{"formula": "C12H9BrO", "sg": "Cc", "xc": "r2SCAN + SOC", "r2SCAN band gap with spin-orbit coupling [eV]": 3.60}
{"formula": "Cl6 Cs1 Na1 Zr1", "sg": "P-31c, no. 163", "xc": "r2SCAN + SOC", "r2SCAN band gap with spin-orbit coupling [eV]": 4.26}
{"formula": "C3H12BiCl3N6S3", "sg": "Cc, no. 9", "xc": "r2SCAN + SOC", "r2SCAN band gap with spin-orbit coupling [eV]": 2.67}
{"formula": "Be1 Te4 Zn3", "sg": "I-42m, no. 121", "xc": "r2SCAN + SOC", "r2SCAN band gap with spin-orbit coupling [eV]": 2.04}
{"formula": "Fr1 I1 O8 P2", "sg": "C2/m, no. 12", "xc": "r2SCAN + SOC", "r2SCAN band gap with spin-orbit coupling [eV]": 2.64}
{"formula": "Cl4 Fr1 O1 V1", "sg": "C2, no. 5", "xc": "r2SCAN + SOC", "r2SCAN band gap with spin-orbit coupling [eV]": 1.44}
{"formula": "C5H11NO2S", "sg": "C2/c, no. 15", "xc": "r2SCAN + SOC", "r2SCAN band gap with spin-orbit coupling [eV]": 4.07}
{"formula": "O1 Sr1 Te1 Zn1", "sg": "Pnma, no. 62", "xc": "r2SCAN + SOC", "r2SCAN band gap with spin-orbit coupling [eV]": 2.29}
{"formula": "K1 Se4 Ta1 Tl2", "sg": "I-42m, no. 121", "xc": "r2SCAN + SOC", "r2SCAN band gap with spin-orbit coupling [eV]": 2.16}
{"formula": "ordered Hg0.25Cd0.75Te", "sg": "P-43m, no. 215", "xc": "r2SCAN + SOC", "r2SCAN band gap with spin-orbit coupling [eV]": 0.49, "lab value": "Hg0.25Cd0.75Te (alloy, F-43m): optical gap 1.15 eV (film, electrodeposited as x = 0.72, annealed at 300 C with Hg loss, optical absorption)"}
{"formula": "Ge2 O6 Rb2 Zn1", "sg": "C222_1, no. 20", "xc": "r2SCAN + SOC", "r2SCAN band gap with spin-orbit coupling [eV]": 3.62}
{"formula": "ordered Mg0.5Zn0.5Te", "sg": "Pna2_1, no. 33", "xc": "r2SCAN + SOC", "r2SCAN band gap with spin-orbit coupling [eV]": 2.28}
{"formula": "C20H13Br2P", "sg": "P-1, no. 2", "xc": "r2SCAN + SOC", "r2SCAN band gap with spin-orbit coupling [eV]": 3.04}
{"formula": "Na2Li2B2O5", "sg": "Cmcm", "xc": "r2SCAN + SOC", "r2SCAN band gap with spin-orbit coupling [eV]": 5.12}
{"formula": "Sr2SnTe2S2", "sg": "P21/m", "xc": "r2SCAN + SOC", "r2SCAN band gap with spin-orbit coupling [eV]": 0.52}
{"formula": "H5 Rb7 S1", "sg": "Cmcm, no. 63", "xc": "r2SCAN + SOC", "r2SCAN band gap with spin-orbit coupling [eV]": 2.84}
{"formula": "Cl8 Ge2 K1 Sc1", "sg": "P-1, no. 2", "xc": "r2SCAN + SOC", "r2SCAN band gap with spin-orbit coupling [eV]": 3.43}
{"formula": "K2YInCl6", "sg": "R3", "xc": "r2SCAN + SOC", "r2SCAN band gap with spin-orbit coupling [eV]": 3.83}
{"formula": "Tl2NbOF5", "sg": "I4mm", "xc": "r2SCAN + SOC", "r2SCAN band gap with spin-orbit coupling [eV]": 3.86}
{"formula": "Ba2 O11 Te2 V2", "sg": "P2_1/m, no. 11", "xc": "r2SCAN + SOC", "r2SCAN band gap with spin-orbit coupling [eV]": 3.54}
{"formula": "CH7N7O4", "sg": "Pc, no. 7", "xc": "r2SCAN + SOC", "r2SCAN band gap with spin-orbit coupling [eV]": 2.52}
{"formula": "Ag1 Cl1 Cs2 F8", "sg": "Immm, no. 71", "xc": "r2SCAN + SOC", "r2SCAN band gap with spin-orbit coupling [eV]": 1.87}
{"formula": "ordered Cs0.5K1.5TlCl3", "sg": "C2/m, no. 12", "xc": "r2SCAN + SOC", "r2SCAN band gap with spin-orbit coupling [eV]": 4.22}
{"formula": "Hf2 O9 Sr3 Ti1", "sg": "P-3m1, no. 164", "xc": "r2SCAN + SOC", "r2SCAN band gap with spin-orbit coupling [eV]": 3.19}
{"formula": "C6H4AgN3O3", "sg": "P2_1/c, no. 14", "xc": "r2SCAN + SOC", "r2SCAN band gap with spin-orbit coupling [eV]": 2.39}
{"formula": "C6H14Cl6N2Pt", "sg": "R-3m", "xc": "r2SCAN + SOC", "r2SCAN band gap with spin-orbit coupling [eV]": 2.10}
{"formula": "F1 O4 Sb3", "sg": "P2_1/c, no. 14", "xc": "r2SCAN + SOC", "r2SCAN band gap with spin-orbit coupling [eV]": 3.30}
{"formula": "Ag1 Au3 I8 Rb2", "sg": "C2/c, no. 15", "xc": "r2SCAN + SOC", "r2SCAN band gap with spin-orbit coupling [eV]": 0.72}
{"formula": "As1 Cs1 Sr1", "sg": "Pnma, no. 62", "xc": "r2SCAN + SOC", "r2SCAN band gap with spin-orbit coupling [eV]": 1.88}
{"formula": "Bi4 I2 O5", "sg": "P2_1, no. 4", "xc": "r2SCAN + SOC", "r2SCAN band gap with spin-orbit coupling [eV]": 2.11, "lab value": "optical gap 2.18 eV (monoclinic, previously reported value)"}
{"formula": "C8H5BrN4", "sg": "P2_1/c, no. 14", "xc": "r2SCAN + SOC", "r2SCAN band gap with spin-orbit coupling [eV]": 2.95}
{"formula": "Ga2 Se4 Sn1", "sg": "Cccm, no. 66", "xc": "r2SCAN + SOC", "r2SCAN band gap with spin-orbit coupling [eV]": 1.60}